Crystal & Case & Functional & Remark & Defect formation energy [eV] \\
\hline
ordered In$_{0.5}$Ga$_{0.5}$S$_{0.5}$Te$_{0.5}$ & neutral vacancy on the Te sublattice in a sheet, vs. pure elements, 36 atoms/cell & r2SCAN+D4 & doubtful: it includes the strain energy of another functional's geometry & 2.6 \\